Calculated properties

HSE06 on r2SCAN geometries gives an additional rhodium atom in the amorphous TiO2 matrix (defect charge +2, EF at mid-gap, mean over cells (lowest-energy site in each)) (remark: not checked against measurements; a learned potential made the glass) an E_sol (ref. free Rh atom) of -4.91 eV.

r2SCAN+rVV10 on rescaled r2SCAN geometries predicts that an O interstitial defect (O_i) in molybdenum mononitride in Pnma (lowest-energy site, O kicks out N and occupies its site, O coordinated by 6 Mo and 4 N, host N displaced off-lattice, O referenced to H2O with H2 as by-product) (remark: not checked against measurements; the defect's cell may have distorted, which slightly raises its energy; the lowest interstitial has a host atom off its site, which may take a high barrier to reach; in the undisturbed crystal it would dissolve less, bind to vacancies much more strongly and perhaps move faster) has a solution energy E_sol excluding zero-point energy of 3.32 eV and a ZPE-corrected solution energy (ZPE from r2SCAN) of 3.09 eV.

RPBE on rescaled r2SCAN geometries gives the V_C–F complex in ditungsten carbide in P-31m (lowest-energy C site, F coordinated by 6 W and 1 C, vacancy formation energy included, F from HF releasing H2, C referenced to the pure element) (remark: not checked against measurements) a solution energy E_sol excluding zero-point energy of 3.38 eV and a ZPE-corrected solution energy (ZPE from r2SCAN) of 3.32 eV.

PBEsol on r2SCAN geometries predicts that a Ni dopant on a Si site (Ni_Si) in titanium disilicide in Cmcm (lowest-energy inequivalent site, rich limits bounded by the elemental phases or spontaneous vacancy formation, competing compounds not considered) (remark: not checked against measurements) has a defect formation energy of dissolved Ni, Ti-rich chemical potentials, bulk Ni reference of -1.48 eV and a defect formation energy of dissolved Ni, Si-rich chemical potentials, bulk Ni reference of -0.48 eV.

r2SCAN on r2SCAN+rVV10 geometries gives one triplet O2 molecule in amorphous-phase SnO2 (site of lowest insertion energy in one supercell, nearest atom of the unperturbed glass 2.16 Å from its center, tightest contact O–O 2.27 Å) (remark: not checked against measurements; a learned potential made the glass; the search can miss sites where the gas takes an electron or reacts) an E(host + dissolved gas) − E(host) − E(free gas) of 2.03 eV.

DFT (r2SCAN) predicts that a Bi dopant on a Si site (Bi_Si) in dinickel silicide in Pnma (remark: not checked against measurements) has a defect formation energy of dissolved Bi, chemical potentials fixed by bulk Bi and bulk Si of 3.91 eV.

optB86b-vdW on r2SCAN geometries gives a Pd interstitial defect (Pd_i) in dititanium nitride in P42/mnm (remark: not checked against measurements) a heat of solution of Pd from bulk palladium of 3.55 eV.

DFT (r2SCAN) predicts that Ca on Al's site in RuAl in Pm-3m (remark: not checked against measurements) has a defect formation energy of dissolved Ca, chemical potentials fixed by bulk Ca and bulk Al of 3.79 eV.

PBEsol on r2SCAN geometries gives an Ta-atom interstitial in amorphous SiCN:H film material with hydrogen concentration of 39 at.% (charge state 0, ground-state site in each structural model, averaged over models) (remark: not checked against measurements; the glass is a bond-switching model; this method may prefer other sites) an insertion energy relative to bulk Ta of 2.31 eV and an E_sol (ref. free Ta atom) of -6.62 eV.

PBEsol on rescaled r2SCAN geometries gives the V_Hf–F complex in hafnium diboride in P6/mmm (F with 6 B and 2 Hf neighbors, incl. vacancy formation, μ_F from HF with H2 released, μ_Hf from pure Hf) (remark: not checked against measurements) a solution energy E_sol excluding zero-point energy of 7.97 eV and a ZPE-corrected solution energy (ZPE from r2SCAN) of 7.91 eV.

optB86b-vdW on r2SCAN geometries gives a Cr dopant on a Ti site (Cr_Ti) in titanium carbide in Fm-3m (Δμi ≤ 0 and vacancy E_f ≥ 0 as the only bounds on the rich limits, no limits from other compounds) (remark: not checked against measurements) a defect formation energy of dissolved Cr, Ti-rich chemical potentials, bulk Cr reference of 1.07 eV and a defect formation energy of dissolved Cr, C-rich chemical potentials, bulk Cr reference of 0.21 eV.

DFT (r2SCAN) gives a Sn dopant on a Si site (Sn_Si) in niobium disilicide in P6222 (remark: not checked against measurements) a defect formation energy of dissolved Sn, chemical potentials fixed by bulk Sn and bulk Si of 1.45 eV.